First-principles data

α-O₄Sr₂V (+1% isotropic strain within the (001) plane) was studied in DFT (r2SCAN), where its strain perpendicular to the (001) plane equals -0.720 %.
Within DFT (r2SCAN), tetragonal magnesium zinc oxide MgZn₂O₃ (I4̄m2) (+1% isotropic strain within the (001) plane) is found to have a strain perpendicular to the (001) plane of -1.615 %.
tetragonal yttrium iron gallium carbide YFe₂Ga₂C (P4/mmm) (-3% isotropic strain within the (001) plane) was studied in DFT (r2SCAN), where its strain perpendicular to the (001) plane equals 2.362 %.
chalcopyrite BCuSe₂ (+1.5% isotropic strain within the (001) plane) was studied in DFT (r2SCAN), where its strain perpendicular to the (001) plane equals -1.627 %.
Within DFT (r2SCAN), tetragonal GeSiTi₂Zr₂ (P4mm) (-1% isotropic strain within the (001) plane) is found to have a strain perpendicular to the (001) plane of 0.559 %.
Ge5Si (I-4m2) (+1.6% biaxial strain in the (001) plane) was studied in hybrid DFT (HSE06), where its strain perpendicular to the (001) plane equals -0.969 %.
Within DFT (r2SCAN), tetragonal BrLaO₂Pb (I4mm) (+2% isotropic strain within the (001) plane) is found to have a strain perpendicular to the (001) plane of -2.508 %.
tetragonal Be₂STe (I4̄2d) (+1.2% isotropic strain within the (001) plane) was studied in DFT (r2SCAN), where its strain perpendicular to the (001) plane equals -0.940 %.
Within DFT (r2SCAN), tetragonal Nb₈Ag intermetallic (I4/mmm) (-1% isotropic strain within the (001) plane) is found to have a strain perpendicular to the (001) plane of 1.074 %.
tetragonal scandium zirconium tantalum oxide ScZrTaO₆ (P4₂nm) (-2.4% isotropic strain within the (001) plane) was studied in hybrid DFT (HSE06), where its strain perpendicular to the (001) plane equals 1.633 %.
Within hybrid DFT (HSE06), tetragonal strontium manganese tin oxide Sr₂MnSnO₆ (I4/m) (+1.2% isotropic strain within the (001) plane) is found to have a strain perpendicular to the (001) plane of -0.820 %.
Within DFT (PBEsol), Ge2STe (Cm) (+1% biaxial strain in the (001) plane) is found to have a strain perpendicular to the (001) plane of -0.786 %.